DFT results

formula	space group	theory	DOS near E_F (about ±0.2 eV) [states/eV per atom]
Sc2MoB6	P6/mmm	HSE	0.100